Crystal, Space group, System, Theory, Remark, Result
aluminum nitride, -, "O interstitial (O_i), μ_tot(q = +1) = 1 μB, μ_tot(q = 0) = 0 μB", HISS, "the same atoms are lower as another defect; other motions may carry the capture; such barriers missed their lab check, and real ones can be far lower", electron capture barrier from Marcus theory (initial charge state +1) 2.05 eV
hexagonal lanthana, -, "substitutional Hf on the La site paired with interstitial O (Hf_La–O_i), charge 0, spin 1/2, about Cs symmetry, nucleus: La with 7 O at 2.28 to 2.78 Å, 5.49 Å from the atom with the most spin", hybrid DFT (HSE06), this charge is never the stable one, atomic spin population (Voronoi partitioning) 0.001 electrons
gallium(III) arsenide, -, "substitutional vanadium on the Ga site, charge -1, spin 3/2, about C3v symmetry, nucleus: As with 3 Ga at 2.42 Å and 1 V at 2.50 Å, 2.5 Å from the atom with the most spin", hybrid DFT (HSE06), the isotropic part lacks core polarization; in a test radical the isotropic part was over 25% off the all-electron value, isotropic part of the ⁷⁵As hyperfine interaction -25.6 MHz; ⁷⁵As dipolar hyperfine coupling A_dip (A∥ = A_iso + 2A_dip) -3.45 MHz
ferroelectric orthorhombic hafnia, -, "substitutional Ti on the Hf site paired with an O vacancy (TiHf–VO), charge +1, spin 1/2, on the O site with 4 Hf at a mean 2.18 Å, about C1 symmetry, nucleus: Hf with 7 O at 2.03 to 2.26 Å, 3.36 Å from the atom with the most spin", PBEsol on HSE06 geometries, hardly checked against measurements for such a metal; the electron may be partly the host's own; the isotropic part lacks core polarization, isotropic hyperfine coupling constant of ¹⁷⁷Hf 14.1 MHz; dipolar ¹⁷⁷Hf hyperfine coupling constant T (A∥ = a_iso + 2T) -0.36 MHz
zinc(II) oxide, -, "substitutional Ru on the Zn site (RuZn), μ_tot(q = +3) = 1 μB, μ_tot(q = +2) = 0 μB", HISS, -, mass-weighted displacement ΔQ between charge states +3 and +2 2.40 amu^½ Å; ΔR_max between charge states +3 and +2 0.16 angstrom
Hf(CH3O)(MeCp)2(NH2) adsorbed on Hf/N-terminated HfN(100), -, -, rev-vdW-DF2, -, q_Bader(ads) -0.77 e; ΔΦ upon adsorption (1 adsorbate per 1.54 nm²) -0.20 eV; highest-frequency harmonic mode of the adsorbate 3419 cm^-1
Si-terminated HfSi(210) (lattice constants b < c < a) with adsorbed SiBr2, -, -, r2SCAN+rVV10//rev-vdW-DF2, "the same calculation in rev-vdW-DF2 missed its lab check; some starts fell apart, so it may be short-lived", adsorption energy E_ads (negative = bound) -3.08 eV; formation energy w.r.t. HBr(g) + SiH4(g) + H2(g) -3.02 eV
diffusion of the pair of substitutional Cl and a vacancy on Cu sites along the Σ5 (310)[001] symmetric tilt grain boundary in θ-CuAl2, -, -, DFT (PBEsol), not checked against measurements; a path might leave an antisite behind; a lower path may exist, Em along [1-30] 2.60 eV
CO adsorbed on fluorinated α-Al2O3(0001) with 5.1 terminal F and 5.1 bridging F per nm², -, "intact molecule, surface coverage 0.73 nm^-2", RPBE-D3//r2SCAN+rVV10, not checked against measurements, adsorption energy (negative if bound) -0.27 eV
oxygen adatom on silver (110), -, -, transition-state theory on PBEsol with r2SCAN+rVV10's prefactor, the same calculation in r2SCAN+rVV10 missed its lab check on barriers, jump rate per path in the next-easiest direction after the easiest at 25 °C 21000 s⁻¹; jump rate per path in the next-easiest direction after the easiest at 100 °C 790000 s⁻¹; jump rate per path in the next-easiest direction after the easiest at 250 °C 4.9e+07 s⁻¹; jump rate per path in the next-easiest direction after the easiest at 400 °C 4.8e+08 s⁻¹
a-In-Ga-O (cation ratio In:Ga = 1:5), -, "Ga atom (bonded to 4 O; 3.63 Å from the defect) at interstitial H (charge -1; as a hydroxyl; nearest metals Ga at 2.2 Å, Ga at 2.3 Å, In at 2.7 Å, Ga at 3.3 Å and Ga at 3.6 Å)", LAK on r2SCAN geometries, "such values missed their lab check; a learned potential made the glass; the structure isn't a minimum in HSE06; it may ionize in a larger cell; metals trap two of the electrons, and in HSE06 such forms are almost never as stable as charge +1", quadrupole interaction constant C_Q of the ⁷¹Ga nucleus -15.7 MHz
bare monoclinic ZrO2(-111), -, "surface Zr atom (bonded to 7 O, and to O of the adsorbate; 1.5 Å below the adsorbate-free surface's top heavy atom) beside intact adsorbed O3, coverage 0.75 per nm²", PBEsol ΔSCF on r2SCAN+rVV10 geometries, "its lab check passed, but had no case like this; its calibration, in a metal, may not carry over; less sure for a transition metal in a compound", BE(Zr 3d5/2) relative to E_vac of the surface prior to adsorption (single-line experimental calibration) 186.42 eV
nickel monosilicide, "Pnma, no. 62", "freestanding 1.17 nm (010) film, 7-atomic-layer slab, ordered Cl adsorption on the top side at a coverage of 3.5 × 10¹⁴ atoms/cm²", PBEsol on rescaled r2SCAN geometries, not checked against measurements, "E_ads per Cl atom (vs. ½ Cl2, negative = exothermic, ZPE excluded) -2.11 eV"
near-surface diffusion of Cl away from the bulk in Al/Ru-terminated RuAl(110), -, "Cl coverage 1.3 nm⁻², outward, lowest-energy site at 2.15–4.3 Å depth → lowest-energy surface site", BEEF-vdW on rescaled rev-vdW-DF2 geometries, "not checked against measurements; metastable, as a structure with a displaced host atom lies lower; the saddle leads to a state with a displaced host atom; not the effective barrier, as the route passes a lower minimum that would trap the atom", "energy of the saddle point relative to the starting site, without zero-point energy 0.50 eV"
titanium monosilicide, "Pnma, no. 62", "V_Ti–Br complex, 4 Si and 4 Ti around the Br atom, Si of the host moved out of lattice position", r2SCAN+rVV10 on rescaled r2SCAN geometries, "not checked against measurements; the lowest interstitial has a host atom off its site, which may take a high barrier to reach; in the undisturbed crystal it would dissolve less, bind to vacancies more strongly and perhaps move faster; the small cell strains the interstitial, raising its energy", "vacancy trapping energy of interstitial bromine neglecting zero-point energy (positive when trapping is favorable) 4.79 eV; energy released when the vacancy captures an interstitial Br atom (positive if exothermic, with r²SCAN zero-point correction) 4.79 eV"
isolated Nb atom on substrate-free 1H-WS2 single layer with a same-side S vacancy pair on nearest-neighbour sites of the upper face, -, -, RPBE on r2SCAN+rVV10 geometries, the same calculation in r2SCAN+rVV10 missed its lab check, "depth of the deepest binding site below the free-atom energy (positive if bound) 5.17 eV; penetration transition-state energy vs. free atom -1.15 eV; ΔE at the most stable site, relative to an adatom on the defect-free sheet -3.57 eV; transition-state energy for passing through the sheet, relative to an adatom on the pristine sheet 0.45 eV"
missing oxygen atom with 2 added hydrogen atoms near the Al0.25Ga0.75N(0001)/Al2O3 interface, -, "Al2O3/Al0.25Ga0.75N interface #1 (Ga-polar, (0001)), 0.8 Å on the amorphous Al2O3 side", HISS, one site in one model; a nearby site is lower; a lower state of another sort isn't counted; a lower structure may be missing; not checked against measurements, "ΔE(passivation) with H2 molecules as the source or sink of atoms, for εF at midgap in Al0.25Ga0.75N (negative values exothermic) -0.31 eV"
OH-terminated α-cristobalite SiO2(101) bearing 4.9 single Si–OH groups per square nanometer, -, "Sb atom (in C6H18SbSi2Zn; bonded to Zn and 2 Si) of the adsorbed product of the step O-ZnCl* + Sb(SiMe3)3 → O-Zn(Sb(SiMe3)2)* + SiMe3Cl (earlier: ZnCl2 binds at O-H and loses Cl as HCl), adsorbed at an areal density of 0.61/nm²", PBEsol ΔSCF on r2SCAN+rVV10 geometries, "its lab check passed, but had no case like this; its calibration, in a metal, may not carry over; the product may have lower forms", BE(Sb 3d5/2) relative to E_vac of the surface prior to adsorption (single-line experimental calibration) 533.32 eV
hydroxylated bixbyite In2O3 (111) bearing 3.4 bridging OH/nm², -, "reaction O-H* + SiCl4 → O-SiCl3* + HCl (first ligand exchange), 1.78 nm² surface cell", RPBE//r2SCAN+rVV10, not checked against measurements, "overall reaction energy ΔE (isolated reactants → isolated products) -0.30 eV; energy of the adsorbed products relative to the separated reactants, prior to desorption -0.07 eV; energy required to desorb the gaseous product -0.23 eV"
Al3Hf, I4/mmm, "free-standing 1.99 nm thick (001) film, D022 structure, 9 atomic layers, both faces Al-terminated, 300 K, current along [110]", DFT (r2SCAN), not checked against measurements, ballistic conductance per unit width for a Fermi level shift of -0.2 eV 9.36 G₀/nm; ballistic conductance per unit width for a Fermi level shift of -0.1 eV 9.39 G₀/nm; ballistic conductance per unit width for a Fermi level shift of +0.1 eV 9.64 G₀/nm; ballistic conductance per unit width for a Fermi level shift of +0.2 eV 9.83 G₀/nm
hydrogen interstitial (H_i) in amorphous Ga-Zn oxide with Ga:Zn = 2:1, -, "168-atom model no. 7, EF = E_CBM, chemical potential from ½H2", HISS, a learned potential made the glass; not checked against measurements, formation energy of the most favorable site in the +1 charge state -0.11 eV
"Sr-Hf codoped zincblende AlN with 4.17% and 4.17% of the cations replaced, respectively", -, "zero stress, one Al44Sr2Hf2N48 special quasirandom structure (SQS)", DFT (PBEsol), not checked against measurements, ΔE vs. wurtzite (B4) 68.9 meV per formula unit
Pd2Si, P-62m, "B trapped at a vacancy of Si, the lowest of the inequivalent Si sites, B next to 9 Pd", DFT (r2SCAN), not checked against measurements; includes the vacancy's move to another kind of site, "vacancy trapping energy of interstitial boron neglecting zero-point energy (positive when trapping is favorable) 1.54 eV; binding energy Eb between the vacancy and the B interstitial (zero-point vibrations included, positive if binding is favourable) 1.57 eV"
amorphous In-Zn oxide (In:Zn = 5:1), -, "O atom (bonded to 3 In; 3.01 Å from the defect) at interstitial H (charge +1; as a hydroxyl; nearest metals In at 2.6 Å, In at 2.8 Å, In at 2.9 Å, In at 2.9 Å and In at 3.1 Å)", LAK on r2SCAN geometries, such values missed their lab check; a learned potential made the glass, ¹⁷O quadrupolar coupling constant C_Q 5.16 MHz